hybrid DFT (HSE06) gives defect complex of an oxygen vacancy and an added nitrogen atom near the a-HfO2/a-In2O3 heterointerface (0.0 Å into the a-HfO2 from interface 1) (remark: one site in one model; the defect moves or rebonds away from this site) an IAO charge on the nitrogen atom (q = +4) of 0.08 e.